Simulation summary

When tetragonal P42/nmc HfO$_{2}$ in which N replaces 1.56% and H replaces 1.56% of the anions (stress-free, Hf32O62NH cell) is calculated with DFT-r2SCAN (remark: not checked against measurements), the orientationally averaged ε$_{∞}$ is 4.81.

When Al(CH$_{3}$)$_{3}$ adsorbed on an aluminum-terminated Al$_{3}$Ti(110) slab precovered with 17.9 titanium atoms per nm² (1.4 nm² cell) is calculated with RPBE//rev-vdW-DF2 (remark: the same calculation in rev-vdW-DF2 missed its lab check on clean surfaces; the surface itself rearranges; the program warned about an electronic state; an adsorbed state may be short-lived; it may split as it lands), the E$_{ads}$ (negative if bound) is -1.99 eV.

When the (Ga$_\text{Al}$ + Cu$_\text{i}$) complex in α-Al$_{2}$O$_{3}$ (space group #167) (charge 0, spin 1/2, about C3 symmetry, nucleus: O with 3 Al at 1.80 to 1.90 Å and 1 Cu at 2.16 Å, 2.31 Å from the atom with the most spin, mean of 3 alike) is calculated with PBEsol on HSE06 geometries (remark: this charge is never the stable one), the isotropic ¹⁷O HFCC is -135 MHz, the ¹⁷O anisotropic HFCC A$_{aniso}$ (A∥ = A$_{iso}$ + 2A_aniso) is -16.6 MHz, the e²qQ/h for ¹⁷O is -1.77 MHz and the site spin magnetisation (Voronoi-cell integration) is 0.110 electrons.

We ran r²SCAN+rVV10 on perovskite BaTiO3 with 3 Nd for Ba and 3 Al for Ti in 8 formula units (one quasi-random cell, stress-free) (remark: not checked against measurements) and found that its energy with respect to 0.625 BaTiO$_{3}$ + 0.375 NdAlO$_{3}$ in their perovskite phases is 231.9 meV per formula unit.

We ran RPBE ΔSCF on r²SCAN+rVV10 geometries on a Si atom (bonded to H and N, and to 3 Ru of the surface) of intact adsorbed SiH3(NMe2) on ruthenium (0001) bearing a complete H adlayer in the fcc positions (coverage 0.99 per nm²) (remark: not checked against measurements) and found that its core-level Si 2p3/2 binding-energy shift (relative to Si bonded to 3 H and N in gaseous SiH3(NMe2), after adding the adsorbate-free surface's work function) is -1.36 eV.

We ran PBEsol ΔSCF on r²SCAN+rVV10 geometries on a surface Co atom (bonded to 9 Co, and to S of the adsorbate; 0.1 Å above the adsorbate-free surface's top heavy atom; one of 3 alike) beside reacted COS (split into CO (on Co) and S (on Co)) on bare Co(0001) (coverage 1.19 per nm²) (remark: its lab check passed, but had no case like this; its calibration, in a metal, may not carry over; other products may be lower; about the mean of a spin-split line) and found that its Co 2p3/2 BE (vs. E$_{F}$, one-point calibration to experiment) is 778.25 eV.

We ran B3LYP-D4/C-PCM with no outer waters on Cd(SO$_{4}$)(OH)(H$_{2}$O)$_{3}$⁻ (aq) (distorted trigonal bipyramidal, singlet, ligand bound by 1 sulfuryl O; ligand, in any protonation state: sulfate) and found that its highest ν$_{harm}$ is 3830 1/cm.

When the (S$_\text{N}$ + V$_\text{N}$) complex in wurtzite GaN (charge 0, Cs symmetry, local vibrational mode: the 2nd highest of 3, in a phonon gap) is calculated with DFT-r2SCAN (remark: its lab check passed, but had no case like this; the structure may be metastable in r2SCAN), the isotopic shift of the harmonic frequency on replacing the defect's ³²S with ³⁴S is -8.5 1/cm.

We ran TASK on an O vacancy near the interface of HfO2/SiO2 on Si(001) (model 2) (0.6 Å into the amorphous SiO2 from interface 3, the second interface of SiO2 with HfO2, at a site bonded to 1 Hf + 1 Si) (remark: one site in one model; one charge is only metastable; a nearby site is lower; a lower state of another sort isn't counted; the same calculation in HSE06 missed its lab check) and found that its trap energy E$_{T}$ − E$_{V}$ for the +2/+1 transition, referenced to the Si valence band is -0.24 eV and its trap energy E$_{T}$ − E$_{V}$ for the +2/0 transition, referenced to the Si valence band is -0.23 eV.

We ran r²SCAN+rVV10 on the band of the antisymmetric Rh-N stretch of NH bonded to N and two Rh (one mode per cell) at the reacting site after the step N2H4 → NHNH2* + H* (N2H4 dissociates at a bond to H) on bare Rh(111) (1.0 nm² cell) (remark: not checked against measurements; the product may have lower forms) and found that its integrated IR absorption intensity per cell, polarised along the surface normal is 0.0 km/mol.

We ran a collision-limit estimate on ωB97M-V//PBE0-D3(BJ) on the gas-phase reaction LaCp2I → LaCp2 + I (remark: not checked against measurements) and found that its log10 k$_{∞}$ (s⁻¹), upper bound, 200 °C is -26.8, its log10 k$_{∞}$ (s⁻¹), upper bound, 300 °C is -19.2 and its log10 k$_{∞}$ (s⁻¹), upper bound, 400 °C is -13.8.

We ran TASK on a V_N–H complex near the pseudomorphic Al$_{0.25}$Ga$_{0.75}$N/GaN(0001) interface (1.6 Å into the Al0.25Ga0.75N from interface 2, the N face, (000-1), of GaN against Al0.25Ga0.75N) (remark: one site in one model; a metastable level in HSE06; the same calculation in HSE06 missed its lab check) and found that its Fermi level position above the GaN VBM where the stable charge state changes between +1 and 0 is 1.56 eV.

We ran DFT-r2SCAN on the substitutional-interstitial Ir-H pair (Ir on the Cu site) in Cu (space group #225) (108-site supercell, 1.74 Å apart, sharing 4 host neighbours, H beside 5 Cu) and found that its change in total relaxation volume on association of the two defects is 0.4 Å³, its max. displacement of a matrix atom is 0.09 Å, its net Bader charge of iridium is -0.63 e, its nearest Ir–Cu separation is 2.55 Å, its displacement of Ir from the ideal lattice site is 0.03 Å and its net Bader charge of hydrogen is -0.20 e.

When an H atom (neighbours Ga at 1.73 Å (which has 4 O), In at 2.05 Å (4 O); nearest O at 2.45 and 2.50 Å) at an O vacancy holding one H (charge 0; as H on metal; the missing O was bonded to 1 In, 1 Ga and 1 Zn; nearest metals Ga at 1.9 Å, Zn at 1.9 Å, In at 2.5 Å, Ga at 2.6 Å and In at 2.9 Å) in am-InGaZnO$_{4}$ is calculated with HSE06 on r²SCAN geometries (remark: not checked against measurements; a learned potential made the glass; it may ionize in a larger cell; this form is never the stable one in HSE06), the isotropic part of the ¹H hyperfine tensor is 39 MHz, the smallest-magnitude eigenvalue of the ¹H hyperfine matrix is 34.7 MHz, the ¹H HFCC (intermediate-magnitude principal component) is 36.3 MHz and the A$_{max}$(¹H) (hyperfine principal value of largest magnitude) is 45.9 MHz.

We ran DFT-r2SCAN on Re at the Σ5 (310)[001] symmetric tilt grain boundary in bcc W (substituting for W 1.2 Å from the boundary plane, one solute atom per 0.79 nm²) (remark: this method missed its lab check) and found that its E$_{seg}$ vs. substitutional solute in bulk W (E$_{seg}$ < 0: segregation favored) is -0.40 eV.

When a single W adatom on Pt(1 ML, pseudomorphic)/Ir(111) is calculated with r²SCAN+rVV10 (remark: the added element's arrangement is assumed), the shortest distance to an Pt atom at the transition state of the lowest-barrier hop is 2.34 Å, the height h at the TS of the most favorable hop, above the top atom of the clean surface is 1.73 Å, the Bader charge at the saddle point of the lowest-barrier hop is 0.98 e and the absolute value of the Hirshfeld-projected spin moment on the adatom, easiest-hop TS is 0.82 μ_B.

We ran RPBE//r²SCAN+rVV10 on the reaction F* + H* → HF(g) (recombinative desorption) at an adatom and the nearest rest atom (Ge-F and Ge-H) on otherwise clean Si(111)-2×2 with adatoms (1.54 nm² cell) (remark: not checked against measurements) and found that its reaction energy to the separated products is 0.95 eV, its reaction energy to the adsorbed products, before desorption is 1.30 eV and its desorption energy of the gaseous product is -0.35 eV.

We ran B3LYP-D4/C-PCM on the second transition state in the aqueous oxidation of the Si-Si bond of SiH(OSiH3)(SiH3)-SiH3 (a cluster model of silicon's native oxide) by peracetic acid with HF (3 further explicit waters, etchant at 1 mol/L, its parts already together, multistep oxidation; at this point: Si-O forms, Si-Si breaks, O-O breaks and H transfer) and found that its distance between the central Si and the leaving Si is 2.414 Å and its absolute value of the imaginary frequency is 401 1/cm.

When a surface Al atom (bonded to 6 Ru and 4 Al, and to Mg of the adsorbate; 0.1 Å below the adsorbate-free surface's top heavy atom; one of 2 alike) beside intact adsorbed MgCp2 on clean RuAl(110) surface (coverage 1.00 per nm²) is calculated with PBEsol ΔSCF on r²SCAN+rVV10 geometries (remark: its lab check passed, but had no case like this; partly dissociated, with a bond stretched by over 18%; its calibration, in a metal, may not carry over; at best metastable, as a reacted form is lower), the Al 2p3/2 BE (vs. E$_{F}$, one-point calibration to experiment) is 71.93 eV.

When the aqueous equilibrium [TiO(H2O)5]²⁺ + C2H5NO2 ⇌ [Ti(C2H4NO2)(OH)(H2O)3]²⁺ + 2 H2O (ligand, in any protonation state: acetohydroxamate) is calculated with PBE0-D3(BJ)/SMD//B3LYP-D4 with 12 explicit outer waters (remark: not checked against measurements, and ωB97M-V/SMD's mean absolute error on binding constants is 2.5 log units), the decadic logarithm of K$_{eq}$ at 25 °C is 6.6.

We ran PBEsol on r²SCAN geometries on Sb_Ru substitutional defect in amorphous Ru$_{70}$Ta$_{30}$ (mean over sites) (remark: not checked against measurements; a learned potential made the glass; only 2 sites gave a value; sites were chosen for an easy hop of the host's atom) and found that its binding energy of the solute–V_Ru pair at neighbouring sites (positive = bound) is 0.60 eV and its activation barrier for a jump into an adjacent vacant Ru site is 0.20 eV.

When SiH$_{3}$SiHSiH$_{3}$ on Ni/Si-terminated NiSi(111) with preadsorbed acac (1.9 nm⁻²) (1.54 nm² cell, acac: acetylacetonate) is calculated with optB88-vdW//rev-vdW-DF2 (remark: the same calculation in rev-vdW-DF2 missed its lab check on clean surfaces; the clean surface's cell may differ in width), the ΔΔE_ads vs. clean surface (positive = weaker binding) is 0.24 eV.

We ran RPBE at r²SCAN's lattice on the B$_\text{Si}$ defect in sinoite (Si$_{2}$N$_{2}$O) (charge +1, C1 symmetry, local vibrational mode: the 3rd highest of 3, in a phonon gap) (remark: its lab check passed, but had no case like this) and found that its harmonic frequency ω is 814 1/cm.

When the reaction O-WCl4* + H2O + H2O → O-WCl3(OH)* + HCl + H2O (co-reactant's ligand exchange; following O-H* + WCl5 → O-WCl4* + HCl; the grafted W is bonded to one O and one OH of the surface) on OH-terminated α-cristobalite SiO$_{2}$(101), 4.9 single SiOH/nm² (1.63 nm² cell) is calculated with RPBE//r²SCAN+rVV10 (remark: not checked against measurements), the E$_{coads}$ of both molecules before reaction, negative = bound is -1.43 eV, the reaction energy from separated reactants to separated products is -0.34 eV, the overall reaction energy at the best site found, separated reactants to separated products is -0.14 eV, the ΔE$_{rxn}$ from the separated reactants to the adsorbed products, prior to desorption is -0.12 eV and the total desorption energy of the two gaseous products is -0.21 eV.